Computed values

With r2SCAN+rVV10//rev-vdW-DF2, we obtain for the ring-opening step C6(ring, ad) → C6(chain, ad) at the Ru(0001) surface (chain-C6: a chain of bare carbon atoms, ring-C6: a ring of bare carbon atoms) (remark: the same calculation in rev-vdW-DF2 missed its lab check) an activation barrier relative to the adsorbed reactant of 0.76 eV.

Calculations on the reaction CH3OH* → CH2OH* + H* on Si-terminated MnP-type RhSi(011) (axes b < a < c) with RPBE//rev-vdW-DF2 yield an activation barrier relative to the adsorbed reactant of 1.62 eV and a TS energy vs. gas-phase reactant of 1.30 eV.

Calculations on the reaction CH2C* → CH2* + C* on Mo(110) with RPBE//rev-vdW-DF2 yield an activation barrier relative to the adsorbed reactant of 1.22 eV.

With r2SCAN+rVV10//rev-vdW-DF2, we obtain for the reaction Rh(acac)(CO)2* → Rh(CH3C(O)CHC(CH2)O)(CO)2* + H* on Rh(211) (acac: acetylacetonate) (remark: the same calculation in rev-vdW-DF2 missed its lab check; the slab's lower magnetic state isn't used) an activation barrier relative to the adsorbed reactant of 0.47 eV and a TS energy vs. gas-phase reactant of -4.30 eV.

With optB88-vdW//rev-vdW-DF2, we obtain for SiSiSi* dissociation to Si2* + Si* at the (211) surface of iridium (remark: the same calculation in rev-vdW-DF2 missed its lab check; an adsorbate's atoms are at most weakly bonded to each other; the barrier may be too low, as DFT didn't follow the whole path; the top lies below the separated reactants or products) an activation barrier relative to the adsorbed reactant of 0.42 eV.

Calculations on the dissociation step SiF2N(CH3)2(a) → N(CH3)2(a) + SiF2(a) on the Si-terminated C49-TiSi2(021) slab (bulk cell with a < c < b) with r2SCAN+rVV10//rev-vdW-DF2 (remark: the same calculation in rev-vdW-DF2 missed its lab check) yield an activation barrier relative to the adsorbed reactant of 0.76 eV.

With rev-vdW-DF2, we obtain for the reaction CHOH* → HCO* + H* on W(110) (remark: this method missed its lab check) an activation barrier relative to the adsorbed reactant of 0.62 eV.

Calculations on SiHI(ads) → SiH(ads) + I(ads) on tetragonal MoSi2(110) (Mo/Si termination) with rev-vdW-DF2 (remark: this method missed its lab check; the saddle is mainly another motion than the bond's breaking) yield an activation barrier relative to the adsorbed reactant of 0.17 eV.